hybrid DFT (HSE06) predicts that an O vacancy with added H and F near the interface of amorphous HfO2 on amorphous In3GaZn2O8 (0.1 Å into the amorphous HfO2 from interface 1) (remark: one site in one model; shallow levels aren't counted) has a stable charge state across the a-In3GaZn2O8 band gap of 2 e.
hybrid DFT (HSE06) gives W_In with added H near the a-Al2O3/a-In3GaZn2O8 interface (depth in a-In3GaZn2O8 = 2.5 Å, relative to interface 1) (remark: one site in one model; shallow levels aren't counted; includes a wider rearrangement of the stack; its depth differs with its charge) a stable charge state across the a-In3GaZn2O8 band gap of 4 e.